Calculated properties

Within Vashishta (force field), 3C-SiC (space group F-43m) is found to have an energy relative to the R3m phase of -10.21 meV atom⁻¹.